Q: What does SCAN+rVV10 give for a neutral platinum vacancy (V_{Pt}) (site 4 of 4) in Ta2Pt9Ag in P4/mmm, No. 123 (24-atom cell, from the pure elements) (remark: doubtful: it includes the strain energy of another functional's geometry)?
A: The formation energy is 1.92 eV.

Task: estimate the r2SCAN meta-GGA result for a neutral aluminum-on-indium antisite defect (Al_{In}) (next to 2 As and 2 P) in In3Al3P2As4 in C222, No. 21 (24-atom cell, from the pure elements).
Answer: formation energy -0.48 eV

Q: What does DFT (PBEsol) give for a neutral zinc-on-calcium antisite defect (Zn_{Ca}) (12-fold site) in Ca2Ag5Zn2 in P4/mmm, No. 123 (36-atom cell, from the pure elements)?
A: The formation energy is 0.61 eV.

Task: estimate the HSE06 hybrid DFT result for a neutral nitrogen vacancy (V_{N}) (site 1 of 4) in Y6ScGaN8 in P2/m, No. 10 (32-atom cell, from the pure elements) (remark: doubtful: it includes the strain energy of another functional's geometry).
Answer: formation energy 2.89 eV

Q: What does optPBE-vdW give for a neutral strontium vacancy (V_{Sr}) in Sr2InSbO6 in C2/m, No. 12 (30-atom cell, from the pure elements) (remark: doubtful: it includes the strain energy of another functional's geometry)?
A: The formation energy is 9.35 eV.

Q: What does DFT (PBEsol) give for a neutral K vacancy (site 1 of 2) in KFeSSe in P2 (48-atom cell, from the pure elements)?
A: The formation energy is 2.55 eV.

Q: What does r²SCAN-L give for a neutral titanium-on-rhodium antisite defect (Ti_{Rh}) (site 2 of 3) in ScTi4Rh5 in P4/mmm, No. 123 (40-atom cell, from the pure elements) (remark: doubtful: it includes the strain energy of another functional's geometry)?
A: The formation energy is 1.98 eV.

Q: What does WC give for a neutral indium vacancy (V_{In}) in ZrCu9In2 in R-3m, No. 166 (36-atom cell, from the pure elements) (remark: doubtful: it includes the strain energy of another functional's geometry)?
A: The formation energy is 2.03 eV.

Task: estimate the optB88-vdW result for a neutral antimony-on-gallium antisite defect (Sb_{Ga}) (site 4 of 5) in InGa5AlSb7 in Cm, No. 8 (28-atom cell, from the pure elements) (remark: doubtful: it includes the strain energy of another functional's geometry).
Answer: formation energy 1.86 eV

Task: estimate the rMS-RPBEl result for neutral interstitial lithium (Li_{i}) in In6As5Sb in P-1, No. 2 (24-atom cell, from the pure elements) (remark: doubtful: it includes the strain energy of another functional's geometry).
Answer: formation energy -0.48 eV

Q: What does DFT (PBEsol) give for neutral interstitial carbon (C_{i}) in Mg3Pt12Ge in P4/mmm, No. 123 (32-atom cell, from the pure elements)?
A: The formation energy is 1.46 eV.

Q: What does WC give for a neutral Y vacancy (site 1 of 2) in YScN2 in Pmmm (24-atom cell, from the pure elements) (remark: doubtful: it includes the strain energy of another functional's geometry)?
A: The formation energy is 9.14 eV.